Calculations on the (110) ordered Sr0.8Ca0.2O surface (space group #87) (film thickness 5.6 Å) with r2SCAN meta-GGA yield a specific surface energy of 1.03 J m⁻².

With PET-MAD-S 1.6 (machine-learned potential), we obtain for the (110) Po1 Sn1 surface (space group #216) (film thickness 10.2 Å) (remark: doubtful: the cells may differ in a second way, such as a distortion that only some of them made, so their differences needn't come from the stated change) a specific surface energy of 0.12 J m⁻².

Calculations on the (001) As1 Ti1 surface (space group #198) (film thickness 12.5 Å) with r2SCAN+SOC (remark: doubtful: it includes the strain energy of another functional's geometry) yield a specific surface energy of 1.12 J m⁻².

With HSE06 hybrid DFT, we obtain for the (100) Al1 Mg2 Zn2 surface (space group #127) (film thickness 16.5 Å) (remark: doubtful: it includes the strain energy of another functional's geometry) a specific surface energy of 0.99 J m⁻².

Calculations on the (10-10) hR24-WB3 surface (space group #166) (film thickness 4.5 Å) with SevenNet-0 (machine-learned potential) yield a specific surface energy of 2.97 J m⁻².

With HSE06 hybrid DFT, we obtain for the (101) surface of Mo4BSi (space group P4/mcc) (5.5 Å film) (remark: doubtful: it includes the strain energy of another functional's geometry) a specific surface energy of 2.76 J m⁻².

With r2SCAN+rVV10, we obtain for the (101) surface of TiNi2Si3 (space group I4/mmm) (3.7 Å film) (remark: doubtful: it includes the strain energy of another functional's geometry) a specific surface energy of 2.18 J m⁻².

Calculations on the (101) Sb2 Si1 V4 surface (space group #140) (film thickness 10.5 Å) with HSE06 hybrid DFT (remark: doubtful: it includes the strain energy of another functional's geometry) yield a specific surface energy of 1.57 J m⁻².